Calculated properties

formula, space group, method, slowest magnon speed [km/s]
LaMnCoP2, I-4m2, r²SCAN, 32